{"formula": "Ge3Si3N8", "sg": "R3", "xc": "PET-MAD-S 1.6+D3(BJ) (machine-learned potential)", "C44 [GPa]": 116.5, "Poisson's ratio (Voigt–Reuss–Hill average)": 0.271, "theoretical Vickers hardness (Hv, empirical model) [GPa]": 20.15, "longitudinal wave speed cL in a polycrystal [km/s]": 9.428, "S-wave velocity of the polycrystalline material [km/s]": 5.283, "θD from elastic constants [K]": 805.2}
{"formula": "ordered Sn0.5Si1.5O3", "sg": "R-3, rhombohedral", "xc": "r2SCAN+rVV10", "E_f [eV per atom]": -1.9}